Simulation summary

ordered Hf₀.₅Zr₀.₂₅Ti₀.₂₅O₂ [C222], N_O (next to 1 Hf, 1 Ti and 1 Zr), site fraction 1/32 by r2SCAN (remark: doubtful: it includes the strain energy of another functional's geometry) → substitutional energy 5.3 eV